Computed values

With HSE06+D3, we obtain for SnSSe (Pm) an atomic volume of 25.1 Å³ per atom. With vdW-DF2, we obtain for HfIrSi (Pnma) a calculated band-gap energy of 0.00 eV. In the lab, HfIrSi (Pnma) shows a band gap of 0 eV (C37 (Co2Si type), a metal, no gap). Calculations on LaPtSnSi (Cmcm) with BEEF-vdW yield a formation energy from the elements of -0.91 eV atom⁻¹. With DFT (LDA), we obtain for Mo2GaC (P-6m2) (remark: doubtful: the average over energy may be far from the value at the Fermi level itself, and can even change the other way) a mean density of states in a window of roughly ±0.2 eV centred on EF of 0.575 states/eV per atom. Calculations on Ba2GeSe4 (P21/m) (+2% isotropic strain within the (100) plane) with DFT-HSE06 yield a calculated smallest valence-to-conduction band gap at the same k-point of 2.515 eV. Calculations on CdAlPTe (R3m) with MVS yield a calculated smallest valence-to-conduction band gap at the same k-point of 1.604 eV. Calculations on ZnNiN (P4/mmm) with DFT (LDA) (remark: doubtful: the average over energy may be far from the value at the Fermi level itself, and can even change the other way) yield a mean density of states in a window of roughly ±0.2 eV centred on EF of 0.746 states/eV per atom. Calculations on ordered WTe1.75Se0.25 (Cm) with r²SCAN+rVV10 yield an atomic volume of 25.2 Å³ per atom. With DFT-HSE06, we obtain for ZnInGaSnN4 (Aem2) (100% unlike-species pairs, Cm ordering) (remark: doubtful: it includes the strain energy of another functional's geometry) an energy relative to the ordered Pm structure of -45.10 meV atom⁻¹. Calculations on CaYSe2 (R-3m) with PET-OMat-S (machine-learned potential) yield an atomic volume of 25.0 Å³ per atom. Calculations on FeCu7 (I4/mmm) with DFT-HSE06 yield an atomic volume of 12.3 Å³ per atom. Calculations on SmBi2O4Cl (P4/mmm) with SOGGA yield a magnetic moment per atom of 0.62 Bohr magnetons per atom.